Computed values

Si(100)-(2×1):H with one H bonded to each Si of every dimer, band of the antisymmetric Al-C stretch of CH3 bonded to Al (one mode per cell) at the reacting site after the step Si-H* + AlMe3 → Si-AlMe2* + CH4, 1.2 nm² cell
functional: r²SCAN+rVV10
remark: the product may have lower forms
average length of the stretching bonds: 1.951 Å
Cartesian IFC between the bonded atoms in the bond direction: 12.2 eV/Å²
contribution of the assigned motion to the band: 80 %